Calculated properties

When monoclinic CuCr₃(PO₄)₄ (Pm) is calculated with r²SCAN+U, the average copper spin moment with its induced spin polarisation included is 1 Bohr magnetons.

We ran r2SCAN meta-GGA on CeRu3Si2 (P6/mmm) and found that its abs. cross section per particle volume (small sphere in water, 400–700 nm) is 15 μm²/μm³ and its abs. cross section per particle volume (small sphere in water, 700–1350 nm) is 4.4 μm²/μm³.

We ran r2SCAN meta-GGA on monoclinic Sc₃Zn₂Ga₄ (C2/m) and found that its ⟨ε2^inter⟩ (800–2500 nm) is 22.

We ran r²SCAN+U+rVV10 on BaMnBr5 (C2/c) and found that its ΔHf is -1.56 eV per atom.